First-principles data

* BiRhTe (P213): Boltzmann equation in r2SCAN+rVV10 wave-like tunneling fraction of the lattice thermal conductivity at 300 K from the Boltzmann transport equation with r2SCAN 0.66 %, ratio of maximum to minimum directional lattice thermal conductivity at 300 K from the Boltzmann transport equation with the r2SCAN functional 1.00, lattice contribution to the thermal conductivity along the least conducting axis at 300 K, calculated by solving the BTE with the r²SCAN functional 10.92 W m-1 K-1, ⟨Γ/ω⟩ (phonon BTE, r2SCAN, 300 K) 0.35 %, average κ_lat (r2SCAN+vdW, 300 K) 10.92 W m-1 K-1
* InGa4Sb5 (Imm2): r2SCAN+rVV10 ρ_calc 5.63 g cm⁻³, ΔE vs. competing phases 7 meV per atom, crystal binding energy relative to isolated atoms 3.07 eV/atom
* Li2InAlTe4 (I-4): DFT-r2SCAN ρ_calc 4.35 g cm⁻³, ΔE vs. competing phases -1 meV per atom, crystal binding energy relative to isolated atoms 3.10 eV/atom
* kesterite CZGeSe: DFT-r2SCAN ρ_calc 5.54 g cm⁻³, ΔE vs. competing phases 3 meV per atom, crystal binding energy relative to isolated atoms 3.35 eV/atom [experiment: Cu2ZnGeSe4 (stannite, I-42m): density 5.48 g/cm³ (pycnometry)]
* CsCl-type OsAl: DFT-r2SCAN bulk modulus B0 257 GPa
* Ca2ZnGa3 (Cm): DFT-r2SCAN formation enthalpy -0.55 eV/atom
* rock-salt ScSb (Fm-3m): Eliashberg theory (on r2SCAN's linear response, with PBEsol's spin-orbit correction) Sommerfeld coefficient γ (r2SCAN, SOC-corrected where applicable) 0.75 mJ/(mol K²), anisotropic Eliashberg Tc (r2SCAN, with any spin-orbit correction) 0.0 K, EPC constant λ (r2SCAN, SOC-corrected where applicable) 0.10, Tc from the isotropic Eliashberg equations using r2SCAN with any SOC correction applied 0.0 K, product λ⟨ω²⟩ of EPC constant and mean square phonon frequency 46.6 meV², ω_log (r2SCAN, with any SOC correction) 18.2 meV
* rock-salt yttrium monoantimonide (Fm-3m): DFT-r2SCAN bulk modulus B0 64 GPa [experiment: bulk modulus 66 GPa (NaCl type)]
* HgZn2Se3 (Cc): strained cells' levels (r2SCAN, without spin-orbit coupling) deformation potential E_def of the valence band 2.4 eV
* GdCu6O8I (Fm-3m): r2SCAN+U (remark: the magnetic order is undecided) net spin moment 0.19 μB per atom
* Cs5Bi2Sb2 (C2/m): r2SCAN+rVV10 rigidity modulus 7 GPa, tensile modulus 18 GPa
* stannite Cu2ZnSiS4 (I-42m): r2SCANh calculated smallest direct gap 2.41 eV, ρ_calc 4.04 g cm⁻³, ΔE vs. competing phases 6 meV per atom [experiment: Cu2ZnSiS4 (orthorhombic wurtz-stannite, Pmn21): density 3.97 g/cm³ (calculated from X-ray cell); Cu2ZnSiS4 (wurtz-stannite, Pmn21): smallest direct gap 3.32 eV (300 K)]
* LaCrO3 (lanthanum orthochromite) (Pnma): DFT-r2SCAN net spin moment 0.00 μB per atom
* CaTi4N6 (Cmcm): DFT-HSE06 net spin moment 0.00 μB per atom
* ZnTiNb2O8 (C2/c): r2SCAN+rVV10 calculated band gap 3.28 eV
* CeThSi4 (I-4m2): DFT-r2SCAN ρ_calc 6.56 g cm⁻³, ΔE vs. competing phases 11 meV per atom, crystal binding energy relative to isolated atoms 5.40 eV/atom, N(EF) 0.84 per eV per atom
* AuCdSn (F-43m): phonons alone in r2SCAN, at 300 K mean free path of conduction electrons at 300 K with the r2SCAN meta-GGA 15.2 nm
* NaSrCu (Cmcm): r2SCAN, quasi-harmonic to first order direction-averaged linear expansion coefficient αL(300 K) computed with the r2SCAN functional 29.5 ppm/°C, r2SCAN lattice thermal expansion coefficient (1/a)(da/dT) at 300 K 12.5 ppm/°C, r2SCAN lattice thermal expansion coefficient (1/b)(db/dT) at 300 K 61.9 ppm/°C, axial thermal expansivity (1/c)(dc/dT) at 300 K from the r2SCAN meta-GGA 14.0 ppm/°C
* SbTe (P-3m1): optB86b-vdW formation enthalpy -0.10 eV/atom
* CuV2O6 (copper(II) metavanadate) (P-1): DFT-HSE06 (remark: without scattering by spins) κL along a at 300 K (HSE06, BTE) 5.51 W m-1 K-1, lattice thermal conductivity κb at 300 K from HSE06 BTE calculations 3.98 W m-1 K-1, lattice thermal conductivity along the c axis at 300 K (BTE, HSE06) 3.52 W m-1 K-1, HSE06-BTE average κ_lat at 300 K with no isotope scattering 4.13 W m-1 K-1, BTE-calculated κ_latt in the direction of easiest heat flow at 300 K (DFT-HSE06) 5.79 W m-1 K-1
* GaAlAsP (R3m): DFT-HSE06 formation enthalpy -0.58 eV/atom
* Sr3CaO4 (Pm-3m): DFT-HSE06 calculated smallest direct gap 4.86 eV, calculated band gap including spin-orbit coupling 4.83 eV
* NdNiSi2 (Cmcm): anisotropic Eliashberg theory in r2SCAN anisotropic Eliashberg Tc (r2SCAN, with any spin-orbit correction) 0.4 K
* Ni2V4O9 (Cc): HSE06, on the structure from r2SCAN+U optical dielectric constant 6.66